Simulation summary

We ran DFT (LDA) on tetragonal Fe₂CoNi (No. 123) (remark: doubtful) and found that its mean Fermi velocity is 2.276 10⁵ m/s.
We ran revPBE on rhombohedral PtCoOSe (No. 160) and found that its mean Fermi velocity is 2.994 10⁵ m/s.
When FeCoNi (Imm2) is calculated with DFT (LDA), the mean Fermi velocity is 2.424 10⁵ m/s and the largest spin moment on one atom is 2.350 μB.
We ran DFT-PBEsol on CsCl-type CoAl (remark: doubtful) and found that its mean Fermi velocity is 3.057 10⁵ m/s.